| formula | symmetry | theory | remark | J_s [T] | magnitude of the spin polarisation P at the Fermi energy [%] | ferromagnetic stabilization energy relative to the lowest competing magnetic order [meV per magnetic atom] |
|---|---|---|---|---|---|---|
| intermetallic HoCoSn | Pnma | r²SCAN | 4f moments left out | 0.00 | 0.00 | -62 |